First-principles data

Compound & Space group & Case & Method & Remark & Result \\
\hline
reactant complex (RC) of the protolysis WO(CH$_3$O)$_3$Cl(g) + CH$_3$OH(g) → WO(CH$_3$O)$_4$(g) + HCl(g) & - & singlet & ωB97X-D3(BJ) & - & W-Cl bond length (bond that breaks during the reaction) 2.42 angstrom; Mayer bond index of the W-Cl bond that the reaction cleaves 0.86; H-O bond length (bond that breaks during the reaction) 0.97 angstrom; Mayer bond index of the H-O bond that the reaction cleaves 0.93; W–O distance (bond formed in the reaction) 2.41 angstrom; Mayer bond order (MBO) of the W–O bond created during the reaction 0.24 \\
silanol-terminated SiO$_2$ (α-cristobalite, (101) face) with 4.9 single ≡Si–OH sites per nm² & - & W atom (in F4W; bonded to 4 F, and to 2 O of the surface) of the adsorbed product of the step O-H* + O-WF5* → (O)2WF4* + HF (earlier: WF6 binds at O-H and loses F as HF), coverage 0.61 per nm² & r2SCAN ΔSCF on r2SCAN+rVV10 geometries & its lab check passed, but had no case like this; its calibration, in a metal, may not carry over; the product may have lower forms; less sure, as electrons probably drifted into a level that the hole pulls down; functionals disagree widely; less sure for a transition metal in a compound & E$_B$(W 4f7/2) (adsorbate-free surface E$_{vac}$ = 0, calibrated to one experimental line) 43.54 eV \\
bare (101) surface of anatase TiO$_2$ & - & ordered monolayer of the carboxylic acid C7H5F9O2 (R-COOH → RCOO* + H*, R = 1H,1H,2H,2H-perfluorohexyl, H* on a surface anion) & rev-vdW-DF2 & not checked against measurements; a small difference, which magnifies errors & ΔE$_{rxn}$ per additional molecule for a coverage change from 2.07 to 2.58 nm⁻² (exothermic if negative) -1.9 eV; ΔE$_{rxn}$ per additional molecule for a coverage change from 2.58 to 3.45 nm⁻² (exothermic if negative) -1.3 eV \\
hydroxylated α-Al2O3(1-102), with 4.1 terminal OH and 4.1 bridging OH per nm² & - & band of the bend of OH bonded to Al and Hf (the higher in wavenumber of 2 such; one mode per cell) at the reacting site after the step O-H* + HfCl4 → O-HfCl3* + HCl, 1.2 nm² cell & rev-vdW-DF2 & such values missed their lab check in r2SCAN+rVV10; the product may have lower forms & harmonic frequency 954 1/cm \\
dissociation step *CH$_3$C(C)CH → *CH$_3$CCH + *C on the (110) facet of CoAl terminated by both Al and Co & - & - & harmonic transition-state theory on r2SCAN+rVV10//rev-vdW-DF2 & the same calculation in rev-vdW-DF2 missed its lab check on barriers; the slab's lower magnetic state isn't used & log10 of the site-normalized backward rate constant in s⁻¹ at unit coverages, 300 °C -0.3 \\
amorphous Ga-Zn-O with Ga:Zn = 5:1 & - & O atom (bonded to 1 Ga and 2 Zn; 3.55 Å from the defect) at an O vacancy (charge 0; the missing O was bonded to 3 Ga; nearest metals Ga at 1.5 Å, Ga at 1.6 Å, Ga at 2.3 Å, Ga at 3.4 Å and Ga at 3.4 Å) & r2SCAN meta-GGA & not checked against measurements; a learned potential made the glass; with the core hole its sign may differ & O 1s binding energy shift in the initial-state approximation, relative to the O mean in the pristine film -0.32 eV; initial-state ΔBE(O 1s) vs. the same atom without the defect 0.04 eV \\
HfO2 & Pca21 & Ti on Hf's site next to interstitial H, charge 0, spin 1/2, about C1 symmetry, nucleus: Hf with 7 O at 2.03 to 2.23 Å, 3.89 Å from the atom with the most spin & PBEsol on HSE06 geometries & hardly checked against measurements for such a metal; the electron may be partly the host's own; the isotropic part lacks core polarization & Hf-177 isotropic HFCC 6.57 MHz; ¹⁷⁷Hf dipolar HFC A$_{dip}$ (A∥ = A$_{iso}$ + 2A_dip) 0.41 MHz \\
hydroxylated monoclinic ZrO2(-111), with 4.5 bridging OH per nm² & - & Cl atom (bonded to Al, and to Zr of the surface; accepting an H bond from O) of intact adsorbed AlMe2Cl, coverage 0.75 per nm² & r2SCAN ΔSCF on r2SCAN+rVV10 geometries & its lab check passed, but had no case like this; partly dissociated, with a bond stretched by over 18%; a bond of the surface opens & E$_B$(Cl 2p3/2) (adsorbate-free surface E$_{vac}$ = 0, calibrated to one experimental line) 202.70 eV \\
reaction of WCl$_2$F$_4$ with HCl to form WCl$_3$F$_3$ and HF in the gas phase & - & - & ωB97M-V//ωB97X-D3(BJ) & - & Eckart tunneling correction factor for the highest transition state at 100 °C 1.2; Eckart tunneling correction factor for the highest transition state at 200 °C 1.1; Eckart tunneling correction factor for the highest transition state at 300 °C 1.1; Eckart tunneling correction factor for the highest transition state at 400 °C 1 \\
a-In–Ga–Zn–O with cation ratio In:Ga:Zn = 4:1:1 & - & O atom (bonded to 2 In and 1 Ga; 3.18 Å from the defect) at an O vacancy (charge 0; the missing O was bonded to 4 In; nearest metals In at 2.0 Å, In at 2.1 Å, In at 2.5 Å, In at 2.7 Å and Ga at 3.4 Å) & r2SCAN meta-GGA & such values missed their lab check; a learned potential made the glass & ¹⁷O quadrupolar coupling constant C_Q 5.43 MHz; EFG asymmetry parameter η 0.19 \\
amorphous In-Ga-O with In:Ga = 2:1 & - & O atom (bonded to 3 In and 1 Ga at 1.82 to 2.56 Å), defect-free, quenched sample 5 & r2SCAN with semicore states & such values missed their lab check; a learned potential made the glass & ¹⁷O quadrupolar coupling constant C_Q 3.65 MHz \\
IrSi & Pnma & Zn migration by the interstitial mechanism, axes b < a < c & RPBE on r2SCAN geometries & not checked against measurements & E$_m$ along [010] 0.27 eV; barrier to migration parallel to the (100) plane 0.79 eV; migration barrier in all three dimensions 1.07 eV; highest saddle-point energy along the Zn diffusion path relative to bulk Zn 2.42 eV \\